DFT results

crystal, case, theory, remark, electron affinity χ [eV]
Al2SeS, "sheet, +2% biaxial strain in its plane", r2SCAN, -, 3.88
GeSb2Te4, sheet, PBE, doubtful, 4.83
OSn, "sheet, -0.8% equibiaxial in-plane strain", PBE+D3, -, 2.87
MoSSe, sheet, LDA, doubtful, 4.55
O3Tl4, sheet, PBEsol, -, 3.62
As2S3, sheet, PBEsol, -, 3.86
Br4NiSn, sheet, vdW-DF-cx, -, 5.47
ordered GaSe0.5S0.5, sheet, r2SCAN, doubtful, 3.74
Ba3SnO4, "sheet, -1% uniaxial strain along a shortest lattice vector", PBEsol, doubtful, 2.97
Se2W, "sheet, -0.5% equibiaxial in-plane strain", r2SCAN+rVV10, -, 3.57
BiSbTe3, sheet, rSCAN, doubtful, 3.86
W2S3Se, sheet, HSE06, doubtful, 3.32
WSSe, "sheet, +0.5% biaxial strain in its plane", PBEsol, -, 3.73
GaInSe3, "sheet, uniaxial ΔL/L0 = -1% along the in-plane direction orthogonal to a shortest lattice vector", PBEsol, doubtful, 5.67
TiZr2S6, "sheet, +2.4% uniaxial strain in its plane, at right angles to a shortest lattice vector, other dimensions held", r2SCAN, -, 5.60
InSbTe3, "sheet, +1.6% biaxial strain in its plane", PBEsol, doubtful, 4.98
BrGe2P, "sheet, -1% equibiaxial in-plane strain", HSE03, -, 4.06
ThTe2I2, sheet, BLYP, -, 3.74
BiSbSnTe4, sheet, r2SCAN, doubtful, 4.03
ordered Hf0.5Zr0.5Si0.5Ge0.5Te4, "sheet, lattice fixed to that of HfTiSiGeTe8", PBE, doubtful, 3.98
BiBr4Li, "sheet, -0.5% equibiaxial in-plane strain", HSE06, -, 4.22
PtSe4Sn, "sheet, +0.75% equibiaxial in-plane strain", optB88-vdW, -, 4.86
CdCl4Mn, "sheet, +1.2% equibiaxial in-plane strain", PW91, -, 4.50
PtS2Se2Sn, sheet, PBE, doubtful, 5.03
ordered Sn0.5Si0.5SSe, sheet, PBE, doubtful, 5.85
MoTe2, sheet, HSE06@PBE, -, 3.29
BeCSeSi, sheet, HSE06, doubtful, 4.07
BiSb3Te6, "sheet, +3% biaxial strain in its plane", LAK, -, 4.45
ordered MgI1.25Br0.75, "sheet, +3% equibiaxial in-plane strain", PBE, -, 2.97
MnBiSbTe4, sheet, WC, -, 4.08
PtTe2, "sheet, +2.25% uniaxial strain along a shortest lattice vector, other dimensions held", PBE, -, 4.11
ZrS2, "sheet, -1.5% uniaxial strain along a shortest lattice vector", WC, -, 5.40